First-principles data

With DFT-r2SCAN, we obtain for LaZnZr2N4 in Cmcm a bare intraband plasma frequency ħω_p of 2.75 eV, a lowest bare plasma energy over all polarisations of 1.31 eV, an energy of the lowest plasmon mode of 1.60 eV, an interband transition threshold of 0.53 eV, a transparency window width above the plasmon energy of 1.42 eV and a percentage of solar radiation absorbed by an opaque slab of 67 %.
Calculations on Zr4TiGa3 intermetallic in Pmm2, no. 25 with DFT-r2SCAN yield a bare intraband plasma frequency ħω_p of 2.95 eV, a lowest bare plasma energy over all polarisations of 1.73 eV, an energy of the lowest plasmon mode of 16.12 eV, a percentage of solar radiation absorbed by an opaque slab of 45 %, a light transmittance τv of a 10 nm layer of 25 % and a width of the hyperbolic frequency range of 0.00 eV.
With DFT-r2SCAN, we obtain for La4Sc intermetallic in I4/mmm, no. 139 a bare intraband plasma frequency ħω_p of 3.36 eV, a lowest bare plasma energy over all polarisations of 2.35 eV, an energy of the lowest plasmon mode of 9.78 eV, a plasmonic quality factor −ε1/ε2 at 633 nm of 0.48, a percentage of solar radiation absorbed by an opaque slab of 34 % and a light transmittance τv of a 10 nm layer of 20 %.
Calculations on Y5NiPb3 intermetallic in P6_3/mcm, no. 193 with DFT-r2SCAN yield a bare intraband plasma frequency ħω_p of 2.11 eV, a lowest bare plasma energy over all polarisations of 1.63 eV, an energy of the lowest plasmon mode of 13.44 eV, a percentage of solar radiation absorbed by an opaque slab of 49 %, a light transmittance τv of a 10 nm layer of 27 % and a width of the hyperbolic frequency range of 0.00 eV.
With DFT-r2SCAN, we obtain for La2Rh2AuSi3 in Amm2 a bare intraband plasma frequency ħω_p of 3.25 eV, a lowest bare plasma energy over all polarisations of 2.81 eV, an energy of the lowest plasmon mode of 14.75 eV, a percentage of solar radiation absorbed by an opaque slab of 49 %, a light transmittance τv of a 10 nm layer of 33 % and a width of the hyperbolic frequency range of 0.00 eV.
Calculations on UCo2Si2 in I4/mmm with DFT-r2SCAN yield a bare intraband plasma frequency ħω_p of 3.89 eV, a lowest bare plasma energy over all polarisations of 3.68 eV, an energy of the lowest plasmon mode of 17.23 eV, a percentage of solar radiation absorbed by an opaque slab of 48 %, a light transmittance τv of a 10 nm layer of 25 % and a width of the hyperbolic frequency range of 0.00 eV.
With DFT-r2SCAN, we obtain for manganese iron iridium silicide (MnFeIrSi) in F-43m, no. 216 a bare intraband plasma frequency ħω_p of 3.40 eV, an energy of the lowest plasmon mode of 20.28 eV, a percentage of solar radiation absorbed by an opaque slab of 47 %, a light transmittance τv of a 10 nm layer of 24 % and a mean imaginary dielectric constant ε₂ due to interband transitions at wavelengths of 800 to 2500 nm of 33.
Calculations on ytterbium cobalt carbide (YbCoC2) in Amm2, no. 38 with DFT-r2SCAN yield a bare intraband plasma frequency ħω_p of 1.70 eV, a lowest bare plasma energy over all polarisations of 1.37 eV, an energy of the lowest plasmon mode of 14.77 eV, a percentage of solar radiation absorbed by an opaque slab of 55 %, a light transmittance τv of a 10 nm layer of 34 % and a width of the hyperbolic frequency range of 0.00 eV.
Calculations on PdPtIn in C2/m with DFT-r2SCAN yield a bare intraband plasma frequency ħω_p of 5.48 eV, a lowest bare plasma energy over all polarisations of 3.97 eV, a plasmonic quality factor −ε1/ε2 at 633 nm of 0.20, a percentage of solar radiation absorbed by an opaque slab of 39 %, a light transmittance τv of a 10 nm layer of 24 % and a width of the hyperbolic frequency range of 0.00 eV.
With DFT-r2SCAN, we obtain for iron ruthenium phosphide (FeRuP) in P4/nmm, no. 129 a bare intraband plasma frequency ħω_p of 2.25 eV, a lowest bare plasma energy over all polarisations of 1.91 eV, an energy of the lowest plasmon mode of 23.79 eV, a percentage of solar radiation absorbed by an opaque slab of 42 %, a light transmittance τv of a 10 nm layer of 14 % and a width of the hyperbolic frequency range of 0.00 eV.
Calculations on strontium yttrium telluride (Sr2Y3Te6) in C2/m, no. 12 with r²SCAN+rVV10 yield a bare intraband plasma frequency ħω_p of 2.54 eV, a lowest bare plasma energy over all polarisations of 2.22 eV, an energy of the lowest plasmon mode of 1.00 eV, an interband transition threshold of 2.46 eV, a transparency window width above the plasmon energy of 1.46 eV and a percentage of solar radiation absorbed by an opaque slab of 74 %.
Calculations on Y4CuAu3 intermetallic in Pmm2, no. 25 with DFT-r2SCAN yield a bare intraband plasma frequency ħω_p of 3.57 eV, a lowest bare plasma energy over all polarisations of 3.04 eV, an energy of the lowest plasmon mode of 12.51 eV, a plasmonic quality factor −ε1/ε2 at 633 nm of 0.72, a percentage of solar radiation absorbed by an opaque slab of 37 % and a light transmittance τv of a 10 nm layer of 39 %.
With DFT-r2SCAN, we obtain for PdPtAl in P63/mmc a bare intraband plasma frequency ħω_p of 5.51 eV, a lowest bare plasma energy over all polarisations of 3.87 eV, an energy of the lowest plasmon mode of 18.46 eV, a plasmonic quality factor −ε1/ε2 at 633 nm of 0.17, a percentage of solar radiation absorbed by an opaque slab of 38 % and a light transmittance τv of a 10 nm layer of 24 %.
Calculations on beta-ErH2 in Fm-3m with DFT-r2SCAN yield a bare intraband plasma frequency ħω_p of 5.02 eV, an energy of the lowest plasmon mode of 1.79 eV, an interband transition threshold of 2.26 eV, a transparency window width above the plasmon energy of 0.48 eV, a percentage of solar radiation absorbed by an opaque slab of 46 % and a light transmittance τv of a 10 nm layer of 83 %.
Calculations on Hf2CuC in Cmcm with DFT-r2SCAN yield a bare intraband plasma frequency ħω_p of 3.41 eV, a lowest bare plasma energy over all polarisations of 3.04 eV, an energy of the lowest plasmon mode of 16.25 eV, a percentage of solar radiation absorbed by an opaque slab of 48 %, a light transmittance τv of a 10 nm layer of 31 % and a width of the hyperbolic frequency range of 0.00 eV.
Calculations on Cu2Ag2AuZn2 intermetallic in C2/m, no. 12 with DFT-r2SCAN yield a bare intraband plasma frequency ħω_p of 8.26 eV, a lowest bare plasma energy over all polarisations of 7.59 eV, a plasmonic quality factor −ε1/ε2 at 633 nm of 4.9, a percentage of solar radiation absorbed by an opaque slab of 17 %, a light transmittance τv of a 10 nm layer of 52 % and a width of the hyperbolic frequency range of 0.00 eV.